First-principles data

According to optB86b-vdW, tetragonal Zr2TiAu in P4/mmm, no. 123 (ε_biax = +0.8% in the (100) plane) has a volume of 19.8 Å3/atom.

According to r2SCAN, orthorhombic NaIn2Br3 in Immm, no. 71 has a hole conductivity effective mass (directional harmonic mean) of 0.584 m0.

According to PBEsol, rhombohedral CaYSe2 in R-3m, no. 166 has an incompressibility of 68 GPa.

According to PET-MAD-S 1.6 (machine-learned potential), rhombohedral B2AsSb in R3m, no. 160 (ε_biax = +2.4% in the (0001) plane) has an E_strain of 15.80 meV atom⁻¹ and a mean in-plane stress (negative in compression) of 6.425 GPa.

According to LDA, monoclinic Hf2VCN2 in Cm, no. 8 has an electronic density of states near the Fermi level (within about 0.2 eV) of 0.698 states/eV per atom.

At the PBEsol level, chalcopyrite CuInSe2 in I-42d shows a lowest Γ-point phonon frequency excluding acoustic modes (imaginary reported as negative) of 56.34 cm^-1, a direction-averaged lattice contribution to the thermal conductivity at 300 K of 7.816 W/m·K, a basal-plane (⊥ c) lattice thermal conductivity at T = 300 K of 7.750 W/m·K, a lattice contribution to the c-axis thermal conductivity at 300 K of 7.950 W/m·K and an average lattice thermal conductivity of the isotopically pure crystal at 300 K of 7.880 W/m·K. Experimentally, CuInSe2 (I-42d) has a thermal conductivity of 0.086 W/(cm K) (273 K) and a thermal conductivity of 0.086 W/(cm K) (chalcopyrite).

According to r²SCAN+D3(BJ), monoclinic PoTeSe4 in P2/m, no. 10 has a volume of 28.5 Å3/atom.

According to r2SCAN, tetragonal Ba5Au2O8 in I4/mmm, no. 139 has a unit-cell parameter a of 8.662 Å, a length of lattice vector c of 7.010 Å, a ρ_calc of 7.631 g/cm^3 and a nearest-neighbor distance averaged over all atoms of 2.269 Å.

According to rigid-ion Morse (force field), tetragonal Mg2ZnO3 in I4/mmm, no. 139 (+2.4% uniaxial strain parallel to [110]) has an E_strain of 3.612 meV atom⁻¹ and a uniaxial stress σ (positive in tension) of 4.916 GPa.

At the HSE06 level, Ni3ZnC in Pm-3m (+1.6% biaxial strain in the (001) plane, other dimensions held) shows a theoretical energy gap of 0.00 eV.

At the r²SCAN+SOC level, monoclinic Na2AcYS4 in P2/m, no. 10 shows a volume of 25.1 Å3/atom.

According to HSE06, rhombohedral Ba4SSe3 in R-3m, no. 166 has a theoretical energy gap of 2.90 eV.

At the OFR2 level, LaAuSn in P63mc (+2% biaxial strain in the (0001) plane) shows a volume of 25.9 Å3/atom.

According to r2SCAN, tetragonal Ba2Ca2As2O in I4/mmm, no. 139 has a heat of formation of -1.98 eV per atom.

According to HSE03, tetragonal Rb2BaPtO4 in I-4m2, no. 119 (same cell size and shape as K2BaPtO4) (remark: doubtful) has a theoretical energy gap of 0.22 eV.

According to PBEsol+DMFT, Heusler NbCo2Al in Fm-3m, no. 225 (ε_biax = +1.6% in the (001) plane) has a maximum long-time d-shell magnetic moment in the paramagnetic phase of 0.594 Bohr magnetons, a maximum instantaneous local moment of a d shell of 1.711 Bohr magnetons and an effective mass enhancement of 2.113.